{"compound": "clean NiSi(010) surface (indexed in Pnma with b as the shortest axis)", "system": "surface Ni atom (bonded to 4 Si, and to Si of the adsorbate; level with the adsorbate-free surface's top heavy atom) beside reacted SiF2 (split into FSi (on Ni and Si) and F (on Si)), coverage 0.89 per nm²", "method": "r2SCAN ΔSCF on r2SCAN+rVV10 geometries", "remark": "its lab check passed, but had no case like this; the thin slab distorts; the surface is metastable, as it has a lower form; other products may be lower", "core-level Ni 2p3/2 binding-energy shift (relative to the substrate's own line) [eV]": -0.38, "initial-state part of the Ni 2p3/2 shift (relative to the substrate's own line) [eV]": -0.50, "final-state (screening) part of the Ni 2p3/2 shift (relative to the substrate's own line) [eV]": 0.12}